Calculated properties

We ran DFT (PBEsol) on RbSnH (space group Ama2) and found that its cell volume per atom is 29.5 Å3/atom. We ran PET-OMAD-S (machine-learned potential) on Cs2HgGeSe4 (space group I-42m) (uniaxial strain ε = -2.4% along [110]) and found that its cell volume per atom is 31.2 Å3/atom. We ran r2SCAN meta-GGA on Ca2Ag3In (space group Cm) and found that its cell volume per atom is 24.0 Å3/atom. When MnCaSe2 (space group R-3m) is calculated with DFT-LDA (remark: not the ground state), the cell volume per atom is 21.5 Å3/atom. We ran HSE12s on Ta3WSi2 (space group Fmm2) and found that its cell volume per atom is 15.5 Å3/atom. When TiPtAl (space group P63/mmc) (+1.2% uniaxial strain along [11-20]) is calculated with EAM (force field), the cell volume per atom is 16.6 Å3/atom. We ran LAK on ullmannite-type IrSbSe (space group P2_13) and found that its cell volume per atom is 21.0 Å3/atom. When LiAgAl2Te3Se (space group Cm) is calculated with HSE06 hybrid DFT, the cell volume per atom is 28.4 Å3/atom.